Calculated properties

At the PBEsol on HSE06 geometries level, a calcium-on-hafnium substitution (Ca_{Hf}) in monoclinic hafnia (P2_1/c) (charge -1, spin 1/2, about C1 symmetry, nucleus: Hf with 7 O at 2.05 to 2.24 Å, 3.84 Å from the atom with the most spin) (remark: this charge is never the stable one) shows a net spin within the atom's Voronoi cell of -0.001 electrons. At the PBEsol on HSE06 geometries level, the scandium-magnesium pair (Sc_{Si}–Mg_{Si}) in 4H-silicon carbide (4H polytype, charge 0, spin 3/2, on the hexagonal site of Si and the quasi-cubic site of Si, about Cs symmetry, nucleus: Si with 4 C at 1.82 to 1.89 Å, 1.82 Å from the atom with the most spin, mean of 2 alike) (remark: the ground state is unsure) shows a net spin within the atom's Voronoi cell of 0.011 electrons.